Simulation summary

InGaZnO4 in a low-density amorphous state at 5.24 g/cm³, Ga atom (neighbours O at 1.81, 1.83, 1.87 and 1.87 Å; nearest metal Ga at 3.04 Å), non-defective cell, melt-quench realization 5 by LAK ΔSCF on r2SCAN geometries (remark: not checked against measurements; a learned potential made the glass) => core-level Ga 2p binding-energy shift (relative to its element's mean in the defect-free film) 0.19 eV
beta-Ga2O3 [C2/m], F on O's site, charge +1, on the O site with 3 Ga at 1.84 to 1.94 Å, atom: Ga with 3 O at 1.80 to 1.82 Å and 1 F at 1.93 Å, 1.9 Å from the defect by HSE06 ΔSCF on r2SCAN geometries (remark: such values missed their lab check, which had only other elements) => core-level Ga 2p binding-energy shift (relative to the same site in the perfect crystal) 1.02 eV, core-level Ga 2p binding-energy shift (relative to the mean over Ga's sites in the perfect crystal) 1.07 eV